Calculated properties

When a neutral carbon-site vacancy (VC) in Ta5CN4 (P-6m2) (pure-element reservoirs, 40-atom supercell) is calculated with SevenNet-0 (machine-learned potential), the defect formation energy is 1.65 eV. When a neutral O vacancy (site 1 of 2) in Sc2IrO6 (P42/mnm) (36-atom cell, from the pure elements) is calculated with r2SCAN+rVV10, the defect formation energy is 2.81 eV.